{"compound": "Li18Cd11Sn9SbHS39", "space_group": "P1", "method": "DFT (r2SCAN)", "volume [Å^3/atom]": 23.1}
{"compound": "(001)-oriented RbNaGe2O5 surface", "space_group": "P21", "method": "DFT (r2SCAN)", "surface energy [J m-2]": 0.34}